Calculated properties

formula & case & theory & remark & energy barrier for the surface reaction from the adsorbed initial state [eV] \\
\hline
reaction Ru(CO)* → Ru* + CO* on Ru(0001) precovered with 9.8 CO per nm² & supercell area of 1.02 nm² & optB88-vdW//rev-vdW-DF2 & the same calculation in rev-vdW-DF2 missed its lab check on clean surfaces' barriers; an adsorbed state may be short-lived; only an estimate, as no saddle converged & 0.14 \\
surface reaction RhO(acac)(ads) → Rh(acac)(ads) + O(ads) on Rh(211) & acac: acetylacetonate & optB88-vdW//rev-vdW-DF2 & the same calculation in rev-vdW-DF2 missed its lab check & 0.44 \\
breakdown of Mo(CH$_2$CHCH$_2$)(CH$_2$CHCH) already adsorbed on molybdenum (110) into Mo(CH$_2$CHCH$_2$)* and CH$_2$CHCH* & - & rev-vdW-DF2 & this method missed its lab check; the barrier may be too low, as DFT didn't follow the whole path & 0.90 \\
transfer of one O atom from adsorbed cyclo[CH(O)CHCHCHCHCH] to the Ir(211) surface to leave adsorbed C$_6$H$_6$ & - & optB88-vdW//rev-vdW-DF2 & the same calculation in rev-vdW-DF2 missed its lab check & 0.95 \\